According to r²SCAN+rVV10 with HSE06 band edges, the TiO2(100) [P4_2/mnm]/ZnF2(100) heterojunction, fit 3 has an Ev(TiO2) - Ev(ZnF2) of 2.34 eV and an Ec(TiO2) - Ec(ZnF2) of -0.443 eV.
According to r²SCAN+rVV10, Fm-3m CaF2(110) on F-43m TmNiSb(110) has a work of separation of 0.817 J/m2, a closest atomic contact across the interface of 2.21 Å and a potential step due to the interface dipole of -2.72 eV.
According to r²SCAN+rVV10, Fd-3m C(111) on Pn-3m SiC2N4(111) has a closest atomic contact across the interface of 1.43 Å.
At the HSE06 + SOC level, Zn0.5Cd0.5Te/Zn0.125Mg0.875Te on Zn0.5Cd0.5Te(001) shows an Ec(Zn0.125Mg0.875Te) - Ec(Zn0.5Cd0.5Te) of 0.663 eV, an Ev(Zn0.5Cd0.5Te) - Ev(Zn0.125Mg0.875Te) of 0.621 eV, a theoretical bandgap of Zn0.5Cd0.5Te of 1.56 eV and a theoretical bandgap of Zn0.125Mg0.875Te of 2.84 eV.
According to r²SCAN+rVV10 with HSE06 band edges, Fm-3m KBr(110) on P-4m2 HgCdTe2(100) [zincblende (110)], fit 2 has an Ev(KBr) - Ev(HgCdTe2) of -2.67 eV and an Ec(KBr) - Ec(HgCdTe2) of 2.42 eV.
According to r²SCAN+rVV10, the Ni(001)/ZrO2(110) (polar orthorhombic hafnia structure) interface has an interlayer distance at the interface of 1.98 Å.
According to r2SCAN, La2ScAlO6 (I4/m, tetragonal) has a net spin moment of 0.00 μB/atom.
At the r²SCAN+rVV10 level, Ag(110)/In4Sn3O12(001) shows a closest atomic contact across the interface of 2.23 Å and a potential step due to the interface dipole of -0.894 eV.